Calculations on a Ga atom (bonded to 5 O; 3.29 Å from the defect) at interstitial H (charge +1; as a hydroxyl; nearest metals Zn at 2.2 Å, Ga at 2.3 Å, In at 2.4 Å, In at 2.6 Å and Zn at 2.7 Å) in InGaZnO4 (amorphous) with HSE06 on r2SCAN geometries (remark: such values missed their lab check; a learned potential made the glass) yield a ⁷¹Ga quadrupolar coupling constant C_Q of -20.2 MHz.